## As3Sc4Se (space group I4/mmm)
r2SCAN results
density ρ: 4.91 g/cm^3
energy relative to competing phases: 1 meV atom⁻¹
atomisation energy per atom: 5.10 eV/atom
electronic DOS g(E_F): 0.24 per eV per atom

## Ag32Cu15Ge2O4(PO4)15 (space group P1)
r2SCAN results
density ρ: 6.09 g/cm^3
energy relative to competing phases: 94 meV atom⁻¹
atomisation energy per atom: 4.28 eV/atom